compound & space group & case & method & remark & result & experimental value \\
\hline
Hf2W7 & P-3m1 & (0001) biaxial strain, ε = -3% & DFT (r2SCAN) & - & lattice constant a 4.426 Å; lattice constant c 8.679 Å; density 18.54 g/cm³; mean distance to the nearest neighbour 2.714 Å; shortest distance from Hf to its first shell of neighbours 2.730 Å; longest distance from Hf to its first shell of neighbours 3.198 Å & - \\
GeTe (germanium monotelluride) & P6_3/mmc & - & r2SCAN+rVV10 & - & density of states within about 0.2 eV of the Fermi level 0.174 states/eV per atom; mean Fermi velocity 6.192 10⁵ m/s & - \\
UAsSe & P4/nmm & - & DFT (r2SCAN) & - & bulk modulus 83 GPa & bulk modulus = 99 GPa \\
Ba2SiTeSe3 & P2_1/m & - & SevenNet-l3i5+D3(BJ) (machine-learned potential) & without LO-TO splitting & highest zone-center phonon 412 cm-1 & - \\
SrCoPdO6 & P312 & same cell size and shape as SrRhPdO6 & DFT (r2SCAN) & - & magnetic moment 0.33 μB/atom & - \\
UFe4Si4 & I4/m & - & SevenNet-0 (machine-learned potential) & not the ground state & lowest optical phonon at the zone centre (negative if imaginary) 71.87 cm⁻¹ & - \\
infinite-layer SrCuO2 & - & at 4 gigapascals & DFT (LDA) & - & density of states within about 0.2 eV of the Fermi level 0.178 states/eV per atom; mean Fermi velocity 6.736 10⁵ m/s & - \\
Zr3Hf2TiGe2P & Amm2 & Amm2 ordered phase, 33% dissimilar pairs & MACE-MPA-0 (machine-learned potential) & - & energy relative to the Amm2 order with 67% unlike pairs 5.462 meV/atom & - \\
InAl5As3Bi3 & P3m1 & on the lattice of InAl5As3Sb3 & MACE-MPA-0 (machine-learned potential) & - & elastic constant C44 17.03 GPa; Poisson's ratio (Hill average) 0.377; longitudinal speed of sound in a polycrystal 4.065 km/s; transverse speed of sound in a polycrystal 1.809 km/s; elastic Debye temperature 201.3 K & - \\
MoRhCo & P2_1/m & - & HSEsol & - & density of states within about 0.2 eV of the Fermi level 0.605 states/eV per atom & - \\
La2Pd6In & P-3m1 & - & DFT-PBEsol & - & formation energy -0.72 eV/atom & - \\
WMoRuNi & Pmm2 & uniaxial strain ε = +0.8% along [010] & DFT (r2SCAN) & - & longest distance from W to its first shell of neighbours 2.747 Å; mean transverse strain -0.248 % & - \\
Mg2Ir3Ga & R-3m & - & SevenNet-l3i5 (machine-learned potential) & - & volume 16.3 Å³/atom & - \\
V3Ta5 & P4/mmm & - & DFT-PBEsol & - & density of states within about 0.2 eV of the Fermi level 1.578 states/eV per atom & - \\
HfVSn2S8 & P3m1 & (0001) biaxial strain, ε = +1% & rev-vdW-DF2 & - & magnetic moment 0.08 μB/atom & - \\
Sc2Bi2Sb2Te9 & Cm & - & DFT (LDA) & - & calculated band gap 0.60 eV & - \\